{"compound": "FrKF2", "space_group": "R-3m", "method": "r²SCAN+SOC", "average volume per atom [Å^3/atom]": 23.7}
{"compound": "ordered InSi0.5Ge0.5O3", "space_group": "P31m", "method": "PBE0-1/3", "bulk modulus [GPa]": 129}
{"compound": "V2Fe", "space_group": "P-3m1", "system": "at 5 GPa", "method": "HSE06", "remark": "without LO-TO splitting", "ω_max(Γ) [cm-1]": 336}
{"compound": "Ga2InAsSb2", "space_group": "Imm2", "system": "uniaxially strained by +1.5% along [001]", "method": "HSE06", "theoretical Eg (direct) [eV]": 0.235}
{"compound": "NbTi5C6", "space_group": "P-3m1", "method": "PBEsol", "bulk modulus [GPa]": 276}
{"compound": "MgAlB4", "space_group": "P6/mmm", "system": "1/1 SL", "method": "r²SCAN", "bulk resistivity at room temperature [μΩ cm]": 3.7}
{"compound": "Ba3SrNb2O9", "space_group": "P-3m1", "system": "uniaxially strained by +3% along [11-20]", "method": "PBEsol", "strain energy [meV atom⁻¹]": 6.166, "uniaxial stress σ (positive in tension) [GPa]": 4.209}
{"compound": "ZrNbGe2Sb2", "space_group": "P4mm", "method": "rev-vdW-DF2", "remark": "without LO-TO splitting", "ω_max(Γ) [cm-1]": 230}
{"compound": "NaGaSe2", "space_group": "I-42d", "method": "PET-MAD-S 1.6 (machine-learned potential)", "lowest optical-branch frequency at the BZ center (negative for an imaginary mode) [cm-1]": 55.53}
{"compound": "InBiO2", "space_group": "P63/mmc", "method": "BEEF-vdW", "theoretical electronic band gap [eV]": 0.00}
{"compound": "Zr4Ta", "space_group": "P-1", "method": "vdW-DF3-opt1", "average volume per atom [Å^3/atom]": 21.2}
{"compound": "Ba2TiS2Te2", "space_group": "I4/mmm", "method": "PET-OMat-S (machine-learned potential)", "lowest optical-branch frequency at the BZ center (negative for an imaginary mode) [cm-1]": -104.7}